Calculated properties

zinc blende indium(III) phosphide (space group F-43m), Cd(In) defect, q = -1, n_def = 1 × 10²⁰ cm⁻³, no scattering by free carriers / HSE06 (partly with r2SCAN force constants) + T-matrix and Boltzmann transport (remark: the same calculation in r2SCAN missed its lab check on dopants that give free carriers) / mean phonon-defect scattering rate from the mass change alone (0.5 THz) 2e-05 ns⁻¹ / mean phonon-defect scattering rate from the mass change alone (1 THz) 0.00046 ns⁻¹ / mean phonon-defect scattering rate from the mass change alone (1.5 THz) 0.0048 ns⁻¹ / mean phonon-defect scattering rate from the mass change alone (2 THz) 0.042 ns⁻¹ / mean phonon-defect scattering rate from the mass change alone (3 THz) 0.063 ns⁻¹
gaseous WCl5(SMe2), name: pentachloro(dimethyl sulfide)tungsten / ωB97X-D3(BJ) / shortest W-Cl distance (center to ligand) 2.260 Å / longest W-Cl distance (center to ligand) 2.321 Å / W-S distance 2.583 Å / smallest Cl-W-Cl angle 90 degrees / largest Cl-W-Cl angle 177 degrees / smallest Cl-W-S angle 81 degrees